{"formula": "CaCN2", "sg": "R-3m, #166", "xc": "r2SCAN", "lattice thermal conductivity in its best direction at 300 K by the Boltzmann equation in r2SCAN [W/(m K)]": 16.11}
{"formula": "CaZn3Te4", "sg": "I-42m", "xc": "HSE06", "theoretical band gap [eV]": 2.13}
{"formula": "Er6Ni2Ga", "sg": "Immm, #71", "xc": "r²SCAN, from the optical spectrum", "plasma energy of the free electrons [eV]": 1.81}
{"formula": "Fe4O5", "sg": "I4/m, #87", "xc": "r²SCAN+U", "shear modulus [GPa]": 85, "Young's modulus [GPa]": 220}
{"formula": "LiZnPS4", "sg": "I-4, #82", "xc": "r²SCAN+rVV10", "density [g/cm³]": 2.63, "energy above competing phases [meV/atom]": -2, "cohesive energy [eV/atom]": 3.52}
{"formula": "FeO", "sg": "C2/c, #15", "case": "gap: own, wavelength: 633, thickness: 200", "xc": "r²SCAN+U with independent particles and r²SCAN+U's gap", "spread of the onset of absorption between polarisations [eV]": 0.31, "absorption coefficient at 633 nm [per μm]": 0.01, "limiting solar efficiency of a film 200 nm thick [%]": 2.4, "electronic permittivity by independent particles": 4.97, "lab value": "FeO (Fm-3m): electronic permittivity 11.13 (298 K, IR reflectivity)"}
{"formula": "alpha-Bi2O2(SeO3)", "sg": "Aem2", "xc": "HSE06", "theoretical least direct gap [eV]": 4.23}
{"formula": "Y6In3O2", "sg": "I4/mmm, #139", "xc": "r2SCAN", "net moment [μB per atom]": 0.00}
{"formula": "CaGaSn", "sg": "P63/mmc, #194", "xc": "r2SCAN", "bulk modulus [GPa]": 47}
{"formula": "(001)-oriented ScSbSe3 surface", "sg": "P21/m, #11", "xc": "r²SCAN+D4", "ionization potential [eV]": 5.47}
{"formula": "YTaGe", "sg": "P4/nmm", "xc": "r²SCAN+rVV10", "largest atomic moment [μB]": 0.22, "magnetisation [T]": 0.12, "size of the spin polarisation at Fermi level [%]": 28, "lead of parallel spins over the best other order [meV per magnetic atom]": 10}
{"formula": "InAl2N3", "sg": "Cmc21, #36", "xc": "r²SCAN+rVV10", "volume [Å³ per atom]": 11.8}
{"formula": "Li2SrZn2Si2", "sg": "R-3m, #166", "xc": "PBEsol", "lowest optical vibration at Γ [cm⁻¹]": 71, "highest vibration at Γ, without the longitudinal shift [cm⁻¹]": 372, "frequency of Sr in step with its own copies [cm⁻¹]": 103.7}
{"formula": "Li3Mg2Sn3", "sg": "C2/m, #12", "xc": "r²SCAN+rVV10", "net moment [μB per atom]": 0.00}
{"formula": "Ca3AlAs3", "sg": "Pnma, #62", "xc": "r2SCAN", "Debye mean of the sound speeds [km/s]": 3.35, "highest sound speed in any direction [km/s]": 5.64, "lowest sound speed in any direction [km/s]": 2.73, "acoustic impedance of a polycrystal [MRayl]": 18.4, "least lattice thermal conductivity at 300 K by Cahill's model [W/(m K)]": 0.68}
{"formula": "PbFCl-type LaSeF", "sg": "P4/nmm", "xc": "r2SCAN", "net moment [μB per atom]": 0.00}
{"formula": "CoPSe", "sg": "Pbca, #61", "xc": "r²SCAN+rVV10", "net moment [μB per atom]": 0.00}
{"formula": "ScAu2", "sg": "I4/mmm", "xc": "r2SCAN", "mean ε2 of the transitions between bands from 800 to 2500 nm": 9.4, "mean absorption of a small sphere in water from 700 to 1350 nm [μm² per μm³]": 6.6, "mean absorption of a small sphere in water from 400 to 700 nm [μm² per μm³]": 15.1}
{"formula": "fluorite-type PtGa2", "sg": "Fm-3m", "xc": "r2SCAN", "remark": "without scattering by electrons; metallic, and in good metals electrons carry most of the heat; the lattice part leaves out scattering by electrons, so may be too high", "electronic thermal conductivity by Wiedemann Franz at 300 K [W/(m K)]": 67.00, "lattice thermal conductivity along a at 300 K by the Boltzmann equation in r2SCAN [W/(m K)]": 4.60, "lattice thermal conductivity along b at 300 K by the Boltzmann equation in r2SCAN [W/(m K)]": 4.60, "lattice thermal conductivity along c at 300 K by the Boltzmann equation in r2SCAN [W/(m K)]": 4.60, "mean lattice thermal conductivity with one isotope of each element at 300 K by the Boltzmann equation in r2SCAN [W/(m K)]": 4.63, "lattice thermal conductivity in its best direction at 300 K by the Boltzmann equation in r2SCAN [W/(m K)]": 4.60}
{"formula": "SrSn2O3", "sg": "Pnma", "xc": "HSE06+D3", "net moment [μB per atom]": 0.00}
{"formula": "BiIn2O5", "sg": "C2/c, #15", "xc": "r2SCAN", "remark": "the magnetic order is undecided", "largest atomic moment [μB]": 0.08, "magnetisation [T]": 0.04, "size of the spin polarisation at Fermi level [%]": 18}
{"formula": "Sc2ZrTe4", "sg": "C2/m", "xc": "r2SCAN", "volume [Å³ per atom]": 28.7}
{"formula": "Ca3LaIn4", "sg": "R-3m, #166", "xc": "r²SCAN+rVV10", "bulk modulus [GPa]": 44}
{"formula": "MgHgCd2S4", "sg": "I-42m", "xc": "r²SCANh, of the electrons alone, at long wavelengths", "birefringence": 0.010, "refractive index": 2.283}